Computed values

## substitutional Mo on Ru sites at the RuAl(110)/3C-SiC(111) interface (Si-terminated SiC), one solute atom per 1.64 nm², matched at 13:20 surface cells, rotated by 16.1°, SiC strained by 0.8% and -1.3%
DFT-r2SCAN results
remark: not checked against measurements; an idealized interface, with no sites tried inside the SiC; the host has moments that may be an artifact
surface segregation energy of a substitutional solute from bulk RuAl onto the RuAl fracture surface (< 0 when bound): -0.93 eV